Calculated properties

[DFT-r2SCAN] Fe-Pt-Au compound FePt2Au [P4/mmm, tetragonal]: mean atomic volume = 15.3 Å^3/atom
[DFT-r2SCAN] Ga4AlAs5 [Imm2], (100) surface, 8.1 Å film: calculated bandgap = 1.36 eV [experiment: Al0.2Ga0.8As (alloy, F-43m): band gap 1.7 eV (film, host layers of quantum well solar cell)]
[DFT-r2SCAN] orthorhombic cadmium stannate, Mo_{Sn} defect, 1/4 substitution: unit-cell edge length a = 5.569 Å, b-axis lattice constant = 9.952 Å, unit-cell edge length c = 3.201 Å, mean dopant–neighbour distance over the 6 closest atoms = 2.042 Å, relative change in volume per atom = -0.100 %
[DD-RSH-CAM] lead cadmium selenide (PbCdSe2) [R3m, rhombohedral], Sb_{Se} defect (3-fold site), 1/14 substitution (remark: doubtful): calculated largest gap near E_F = 0.511 eV, calculated energy gap between occupied and unoccupied states = 0.511 eV
[optB88-vdW] lithium orthotantalate [C2/m, monoclinic], neutral V_{Ta} defect, supercell size: 48 atoms, reference: pure elements (remark: doubtful: it includes the strain energy of another functional's geometry): ΔE_f = 15.86 eV
[DFT-PBEsol] MgNbZn2 [P4/mmm], (110) surface, 6.2 Å film (remark: doubtful): electronic DOS in a window of about ±0.2 eV centered on the Fermi energy = 0.710 states/eV per atom
[DFT (LDA)] Al4CN2O [I-42m, tetragonal], P_{C} defect, 1/5 substitution (remark: doubtful): net spin magnetization integrated over the cell = 0.001 Bohr magnetons, largest atomic spin magnetic moment = 0.000 Bohr magnetons
[DFT-r2SCAN] Y-Pt-Au compound Y5PtAu4 [P4/mmm, tetragonal], (1 0 1) surface plane, d_slab = 10.4 Å: electronic DOS in a window of about ±0.2 eV centered on the Fermi energy = 0.663 states/eV per atom
[DFT-r2SCAN] GaAl2BAs4 [R3m, rhombohedral]: unit-cell edge length a = 3.871 Å, unit-cell edge length c = 38.12 Å
[DFT-HSE06] lanthanum yttrium oxide (La7YO12) [Pm, monoclinic]: Y2O3–La2O3 mixing energy (Pnma endmembers as reference) = 23.36 meV/atom
[BEEF-vdW] Sr-Ca-Ag compound SrCaAg2 [Pmma, orthorhombic], neutral V_{Ca} defect, 32-atom supercell: electronic DOS in a window of about ±0.4 eV centered on the Fermi energy = 0.566 states/eV per atom
[DFT-r2SCAN] Sc-Ni-Cu compound Sc3NiCu2 [Cmmm, orthorhombic]: formation energy per atom = -0.35 eV/atom
[r2SCAN+D3(BJ)] Pt3S2Se2Te2 [C2/m, monoclinic], neutral Se_{Te} defect, 27-atom supercell: mean radial displacement of the defect's first coordination shell (positive outward) = 0.001 Å, maximum change in position of a host atom = 0.072 Å
[DFT-HSE06] In3PAs2 [Imm2], (100) surface, 4.3 Å film: electron affinity = 3.28 eV
[DFT-HSE06] Ti7CN6 [C2/m, monoclinic], neutral V_{Ti} defect (site 3 of 4), supercell size: 42 atoms, reference: pure elements (remark: doubtful: it includes the strain energy of another functional's geometry): ΔE_f = 2.86 eV
[DFT (LDA)] Fe-Pd-Pt compound Fe2PdPt5 [I4/mmm, tetragonal] (remark: not the ground state): mean atomic volume = 13.9 Å^3/atom
[optB88-vdW] tantalum tungsten molybdenum selenide (TaWMoSe6) [Cm, monoclinic] (remark: doubtful: it includes the strain energy of another functional's geometry): formation energy per atom = -0.62 eV/atom
[DFT (LDA)] Ta-Cu-Zn compound TaCu2Zn3 [P4/mmm, tetragonal], neutral Zn_{Ta} defect, 24-atom supercell: electronic DOS in a window of about ±0.4 eV centered on the Fermi energy = 0.357 states/eV per atom
[DFT-r2SCAN] LaPd2Ga [R-3m], (10-10) surface, 7.6 Å film: surface energy γ = 1.25 J/m^2
[rigid-ion Morse (force field)] Zn6GeO8 [Fm-3m, cubic]: bulk modulus B_0 = 163 GPa
[HSEsol] Ca3Ni4Si4 [I-43m]: electronic DOS in a window of about ±0.4 eV centered on the Fermi energy = 0.420 states/eV per atom
[DFT-r2SCAN] GaAl6P2As5 [Imm2, orthorhombic], S_{As} defect (site 4 of 5), 1/10 substitution: unit-cell edge length a = 3.956 Å, b-axis lattice constant = 3.962 Å, unit-cell edge length c = 39.16 Å, mean dopant–neighbour distance over the 4 closest atoms = 2.441 Å, relative change in volume per atom = -1.097 %
[DFT-PBEsol] Cu2InSn [Pmc21]: bulk modulus B_0 = 90 GPa
[PET-OMat-S (machine-learned potential)] calcium iron nitride (Ca6FeN5) [P63/mcm, hexagonal], neutral Cu_{i} defect, supercell size: 24 atoms, reference: pure elements: ΔE_f = 1.12 eV